DFT results

According to r2SCAN+rVV10, C14H12ClCoN11 (space group P21, no. 4) has a shear modulus of 7.5 GPa, a Young's modulus of 19.5 GPa, a Poisson ratio of 0.30, a density of 1.77 g/cm³, a hydrostatic bulk modulus of 13.7 GPa and a universal anisotropy index of 5.3.
According to r2SCAN, CaTi2Rh3 (space group P4/mmm) has a shear modulus of 53.0 GPa, a Young's modulus of 140 GPa, a Poisson ratio of 0.32, a density of 7.43 g/cm³, a hydrostatic bulk modulus of 131 GPa and a universal anisotropy index of 0.28.